Task: estimate the B2GP-PLYP-D3(BJ)//ωB97X-D3(BJ) result for the gas-phase dissociative ionization e⁻ + W(CO)4(PMe3) → W(CO)3(PMe3) + CO⁺ + 2 e⁻ (remark: not checked against measurements).
Answer: 0 K thermochemical limit for the reaction 16.10 eV